Simulation summary

According to hybrid DFT (HSE06), a substitutional Ag impurity at the Ga site (AgGa) in zinc-blende GaAs (No. 216) (charge -1, spin 1/2, about C1 symmetry, nucleus: As with 3 Ga at 2.42 to 2.44 Å and 1 Ag at 2.55 Å, with the most spin) (remark: sensitive to the k-mesh; the isotropic part lacks core polarization; in a test radical the isotropic part was over 25% off the all-electron value) has an isotropic ⁷⁵As hyperfine coupling a of 150 MHz and an axial ⁷⁵As hyperfine coupling b (A∥ = a + 2b) of 109 MHz.